Calculated properties

formula & symmetry & system & functional & remark & result \\
\hline
monoclinic HfO2 & P2_1/c & Cu substituting for Hf (Cu_{Hf}), spin-polarized, total moment 2 μB at charge state +1 and 1 μB at charge state 0 & HISS & the same atoms are lower as another defect; the spin is unsure; such values missed their lab check & photoluminescence linewidth at 0 K for recombination of a conduction-band electron with the defect in charge state +1 0.49 eV \\
Si & - & Pt–Na defect pair (Pt_{Si}–Na_{i}), spin-polarized, total moment 0 μB at charge state +1 and 1 μB at charge state 0 & HSE06 & the spin is unsure; such values missed their lab check & photoluminescence linewidth at 0 K for recombination of a conduction-band electron with the defect in charge state +1 0.12 eV \\
InGaZnO4 & P2/m & Mn substituting for Ga (Mn_{Ga}), ordered-cation model, N↑ − N↓ equivalent to 4 μB at q = 0 and 5 μB at q = -1 & DD-r²SCAN & such values missed their lab check & full width at half maximum of the emission band at 0 K for hole capture at charge -1 0.56 eV \\
Ge & - & substitutional Rh (Rh_{Ge}), spin-polarized, total moment 1 μB at charge state 0 and 0 μB at charge state -1 & HSE06 & such values missed their lab check & photoluminescence linewidth at 0 K for recombination of a conduction-band electron with the defect in charge state 0 0.10 eV; full width at half maximum of the emission band at 0 K for hole capture at charge -1 0.09 eV \\
GaN & - & Si–vacancy defect pair (Si_{Ga}–V_{N}), spin-polarized, total moment 0 μB at charge state +2 and 1 μB at charge state +1 & HISS & the pair isn't bound at some charges; such values missed their lab check & photoluminescence linewidth at 0 K for recombination of a conduction-band electron with the defect in charge state +2 0.39 eV; full width at half maximum of the emission band at 0 K for hole capture at charge +1 0.40 eV \\
monoclinic ZrO2 & P21/c & Te on O's site, on the O site with 3 Zr neighbours at a mean 2.09 Å, net spin 1 μB at charge +3 and 0 μB at charge +2, in a metastable form at charge +3 & HSE06 & it has rearranged away from the named sites; one charge is never the lowest (negative U); such values missed their lab check & photoluminescence linewidth at 0 K for recombination of a conduction-band electron with the defect in charge state +3 0.52 eV \\
4H-SiC & P6_3mc & Ni interstitial (Ni_{i}), M_tot = 2 μ_B at q = +2, M_tot = 1 μ_B at q = +1, metastable state at q = +1 & HISS & such values missed their lab check & photoluminescence linewidth at 0 K for recombination of a conduction-band electron with the defect in charge state +2 0.35 eV \\
zinc-blende SiGe & F-43m & B on Ge's site next to a vacancy of Si, an ordered alloy, net spin 1 μB at charge 0 and 2 μB at charge -1 & HSE06 & the spin is unsure; such values missed their lab check & photoluminescence linewidth at 0 K for recombination of a conduction-band electron with the defect in charge state 0 0.10 eV; full width at half maximum of the emission band at 0 K for hole capture at charge -1 0.06 eV \\
β-Si3N4 & - & As substituting for N (As_{N}), N site, CN = 3 (Si), d_avg = 1.74 Å, M = 1 μB (q = +1), 0 μB (q = 0), metastable at q = +1 & DD-r²SCAN & one charge is never the lowest (negative U); such values missed their lab check & photoluminescence linewidth at 0 K for recombination of a conduction-band electron with the defect in charge state +1 0.57 eV \\
GaAs & - & Re substituting for Ga (Re_{Ga}), spin-polarized, total moment 1 μB at charge state +1 and 0 μB at charge state 0 & HISS & such values missed their lab check & photoluminescence linewidth at 0 K for recombination of a conduction-band electron with the defect in charge state +1 0.11 eV; full width at half maximum of the emission band at 0 K for hole capture at charge 0 0.10 eV \\
α-quartz SiO2 & - & F–H defect pair (F_{i}–H_{i}), spin-polarized, total moment 1 μB at charge state -1 and 0 μB at charge state -2 & HISS & one charge is never the lowest (negative U); the pair isn't bound at some charges; such values missed their lab check & full width at half maximum of the emission band at 0 K for hole capture at charge -2 0.71 eV \\
wurtzite AlN & P63mc & Be on Al's site next to a vacancy of Al, net spin 0 μB at charge -2 and 1 μB at charge -3 & r2SCAN & the spin is unsure; may be a broken-symmetry spin state; the pair isn't bound at some charges; such values missed their lab check & photoluminescence linewidth at 0 K for recombination of a conduction-band electron with the defect in charge state -2 0.50 eV; full width at half maximum of the emission band at 0 K for hole capture at charge -3 0.42 eV \\
HfZrO4 & Pc & Pt on Hf's site, net spin 1 μB at charge -1 and 0 μB at charge -2, in a metastable form at charge -1 & DD-r²SCAN & such values missed their lab check & photoluminescence linewidth at 0 K for recombination of a conduction-band electron with the defect in charge state -1 0.58 eV \\
C & Fd-3m & substitutional F (F_{C}), spin-polarized, total moment 0 μB at charge state +1 and 1 μB at charge state 0 & DD-r²SCAN & such values missed their lab check & photoluminescence linewidth at 0 K for recombination of a conduction-band electron with the defect in charge state +1 0.41 eV; full width at half maximum of the emission band at 0 K for hole capture at charge 0 0.14 eV \\